Au3 Nb1 Se3 Te1 in R3m, #160 by HISS -> calculated smallest direct gap 2.317 eV
Hg3 I3 P1 in Pm, #6 by PET-OMAD-S (machine-learned potential) -> volume 35.3 Å³ per atom